DFT results

Task: estimate the HSE result for CrSnSe3 (space group P21/m).
Answer: calculated Eg 0.00 eV

Task: estimate the HSE result for C6H10Cl2N4 (space group P2_1/c, No. 14).
Answer: calculated Eg 1.77 eV

Q: What does HSE give for LiNd5S8 (space group I-4, No. 82) (remark: 4f levels left out)?
A: The calculated Eg is 2.69 eV.

Q: What does GW (G₀W₀@r2SCAN) give for α-tristrontium phosphate?
A: The calculated Eg is 8.78 eV.

Q: What does r²SCAN give for Cs3InGa8 (space group I-4m2, No. 119)?
A: The calculated Eg is 0.40 eV.

Task: estimate the r²SCAN result for Na2AgCuF8 (space group P-1, No. 2).
Answer: calculated Eg 1.52 eV

Q: What does r²SCAN give for LaAgAl2Si (space group Imm2, No. 44)?
A: The calculated Eg is 0.00 eV.

Q: What does HSE give for SrCuF6 (space group R-3m, No. 166)?
A: The calculated Eg is 0.71 eV.